formula; symmetry; case; functional; remark; result
tetragonal HfAuGe; No. 139; -; PBEsol; -; average DOS within approximately ±0.2 eV of the Fermi level 0.270 states/eV per atom
trigonal SiSbCl; No. 156; -; LDA; doubtful; average DOS within approximately ±0.2 eV of the Fermi level 0.249 states/eV per atom
trigonal VReS3Te; No. 156; on the lattice of MoReS3Te; PBE+D3(BJ); -; "average DOS within approximately ±0.2 eV of the Fermi level 0.701 states/eV per atom; spin polarization near EF -27.81 %; largest single-site spin moment (m_max) 0.619 μB"
NiCu; P63/mmc; -; PBEsol; doubtful; average DOS within approximately ±0.2 eV of the Fermi level 0.857 states/eV per atom
CaCu5-type SrCu5; -; -; WC; -; average DOS within approximately ±0.2 eV of the Fermi level 0.448 states/eV per atom
tetragonal TiSe2; No. 137; at 8 GPa; PBE; doubtful; average DOS within approximately ±0.2 eV of the Fermi level 0.274 states/eV per atom
tetragonal NiSi2; No. 139; -; r²SCAN; -; "average DOS within approximately ±0.2 eV of the Fermi level 0.509 states/eV per atom; Fermi velocity averaged over the Fermi surface 6.715 10⁵ m/s"
orthorhombic PbTa3C2Ge2; No. 35; -; MS2; -; average DOS within approximately ±0.2 eV of the Fermi level 0.597 states/eV per atom
cubic YAl3; No. 225; -; PBE; -; "average DOS within approximately ±0.2 eV of the Fermi level 0.609 states/eV per atom; Fermi velocity averaged over the Fermi surface 7.259 10⁵ m/s; ħω_p (directional average) 7.071 eV; bulk resistivity × MFP, directional mean 7.895 10⁻¹⁶ Ω m²"
monoclinic PtV2P2Br2; No. 12; -1% uniaxial strain along [100]; PBE; -; "average DOS within approximately ±0.2 eV of the Fermi level 0.539 states/eV per atom; strain-induced change in total energy 0.829 meV atom⁻¹; σ (uniaxial, tension positive) -1.298 GPa"
monoclinic PdReSe2Te2; No. 6; on the lattice of PtReSe2Te2; rev-vdW-DF2; -; average DOS within approximately ±0.2 eV of the Fermi level 0.562 states/eV per atom
orthorhombic ordered NbAs0.5P0.5; No. 44; -; WC; doubtful; "average DOS within approximately ±0.2 eV of the Fermi level 0.172 states/eV per atom; Fermi velocity averaged over the Fermi surface 3.123 10⁵ m/s"
orthorhombic Nb3Mo3PtAl; No. 25; -2% uniaxial strain along [100]; PBEsol; -; "average DOS within approximately ±0.2 eV of the Fermi level 1.125 states/eV per atom; strain-induced change in total energy 7.909 meV atom⁻¹; σ (uniaxial, tension positive) -7.828 GPa"
Pb5C4Ge; R3m; at 2 GPa; r²SCAN; -; average DOS within approximately ±0.2 eV of the Fermi level 0.180 states/eV per atom
tetragonal Cr2Tl; No. 139; +1% uniaxial strain along [001]; PBEsol; -; "average DOS within approximately ±0.2 eV of the Fermi level 0.931 states/eV per atom; Fermi velocity averaged over the Fermi surface 2.958 10⁵ m/s; strain-induced change in total energy 0.226 meV atom⁻¹; σ (uniaxial, tension positive) 0.765 GPa"
cubic Sn2HfRuO6; No. 225; on the lattice of Pb2HfRuO6; PBE; -; average DOS within approximately ±0.2 eV of the Fermi level 0.626 states/eV per atom
tetragonal ScAlSb2; No. 123; -; PBE; -; "average DOS within approximately ±0.2 eV of the Fermi level 0.406 states/eV per atom; Fermi velocity averaged over the Fermi surface 5.585 10⁵ m/s"
tetragonal BaFe2As2; I4/mmm; -; SCAN; doubtful; average DOS within approximately ±0.2 eV of the Fermi level 0.568 states/eV per atom
tetragonal VMnP; No. 129; +1% biaxial strain in the (110) plane; PBEsol; -; "average DOS within approximately ±0.2 eV of the Fermi level 0.802 states/eV per atom; spin polarization near EF -26.33 %; largest single-site spin moment (m_max) 1.520 μB"
monoclinic Co2InBi; No. 4; at 4 GPa; PBE; doubtful; average DOS within approximately ±0.2 eV of the Fermi level 0.699 states/eV per atom
hexagonal ordered Pd2Ge0.5Si0.5; No. 187; -; AM05; -; average DOS within approximately ±0.2 eV of the Fermi level 0.513 states/eV per atom
orthorhombic VNbO4; No. 65; at 4 GPa; PBE; -; "average DOS within approximately ±0.2 eV of the Fermi level 0.561 states/eV per atom; spin polarization near EF 83.75 %"
LiPd; P-6m2; +1.5% biaxial strain in the (10-10) plane; PBEsol; -; "average DOS within approximately ±0.2 eV of the Fermi level 0.335 states/eV per atom; Fermi velocity averaged over the Fermi surface 7.375 10⁵ m/s; strain-induced change in total energy 2.650 meV atom⁻¹; mean in-plane stress σ∥ (positive = tensile) 2.254 GPa"
hexagonal MoReSe4; No. 187; -; LAK; -; average DOS within approximately ±0.2 eV of the Fermi level 0.585 states/eV per atom